compound	space group	system	method	remark	result
HfSSe	-	freestanding sheet	r2SCAN+rVV10	-	CBM depth below vacuum 5.01 eV
WTiO5	#31	+1.5% (100) biaxial strain	PBE	-	lattice parameter a 3.782 Å; b 3.977 Å; lattice constant c 12.88 Å; calculated density 5.342 g cm⁻³; avg. NN distance r_NN 1.813 Å; distance from tungsten to the closest atom in its first coordination shell 1.769 Å
Ga2AgZr6	#189	-	SevenNet-0 (machine-learned potential)	without LO-TO splitting	top zone-centre optical mode 171 cm-1
Sn3CGe2	#119	+3% uniaxial strain parallel to [110]	PBEsol	-	mean ε_trans -0.956 %